{"formula": "Cu5ZnO8", "sg": "F-43m", "case": "neutral Zn-on-Cu antisite (6-fold site), 28-atom cell", "xc": "HSE03", "M_tot per cell [Bohr magnetons]": 17, "max. atomic spin moment m_s [Bohr magnetons]": 1.087}
{"formula": "AlGa4P3As2", "sg": "Cm", "case": "neutral aluminum-on-arsenic antisite defect (next to 2 Al and 2 Ga), 30-atom cell", "xc": "r²SCAN", "remark": "doubtful: the moment doesn't fit the electron count, so bands are partly filled on this k-mesh", "M_tot per cell [Bohr magnetons]": 0.606, "max. atomic spin moment m_s [Bohr magnetons]": 0.091}